Simulation summary

When a tin-on-phosphorus substitution (SnP) (site 2 of 2) in In3 P1 Sb2 (P3m1, No. 156) (1 out of 6) is calculated with HSE06 hybrid DFT, the calculated largest energy gap near the Fermi level is 0.229 eV and the calculated HOMO-LUMO gap is 0.000 eV.